Computed values

* trigonal PbAgCsF₆ [P312, trigonal]: DFT (r2SCAN) volume 22.5 Å³ per atom
* cubic ZnNi₇ [Fm3̄m, cubic]: DFT-PBEsol volume 10.6 Å³ per atom